First-principles data

Q: What does DFT-PBE give for Ba2HfZrSO5 (Imma)?
A: The mean distance from S to its 2 nearest neighbours is 2.583 Å.

Q: What does DFT-r2SCAN give for triclinic Ge₂O₄S₂Sn (P1, #1)?
A: The mean distance from S to its 2 nearest neighbours is 2.295 Å.